{"compound": "Al3RhRu2", "space_group": "P4/mmm, No. 123", "method": "r2SCAN", "remark": "without LO-TO splitting", "top optical phonon [cm-1]": 375}
{"compound": "Br3GaNa", "space_group": "C2/m, No. 12", "method": "r2SCAN", "mean electron mass [m_e]": 1.20}